Simulation summary

trigonal Ca6N3H2I (P-3m1); DD-r2SCANH with spin-orbit coupling; calculated band gap 3.15 eV
matlockite-type barium hydride chloride; r2SCAN+rVV10; calculated band gap 3.65 eV
rhombohedral K7Nb6SbO21 (R-3m); HSE06; calculated band gap 3.12 eV
Sc2WO6 (P-31m); DD-r2SCANH with spin-orbit coupling; calculated band gap 4.17 eV
monoclinic Ca5Si2N6 (C2/m); HSE06; calculated band gap 3.45 eV
RePt (P4/mmm); r2SCAN; calculated band gap 0.00 eV
tetragonal Zr2CoIrBi2 (I-42d); HSE06; calculated band gap 1.22 eV
monoclinic CsZnAuCl4 (C2); an optimally tuned hybrid with spin-orbit coupling; calculated band gap 6.04 eV
tetragonal Li2HgSnTe4 (I-4); HSE06; calculated band gap 1.73 eV
hexagonal zinc monoselenide; HSE06; calculated band gap 2.38 eV [experiment: band gap = 2.83 eV (wurtzite, 300 K, direct)]
orthorhombic Rb2HfS3 (Cmcm); HSE06; calculated band gap 2.84 eV
trigonal GaGeTe (gallium germanium telluride) (P-3m1); r2SCAN+rVV10; calculated band gap 0.60 eV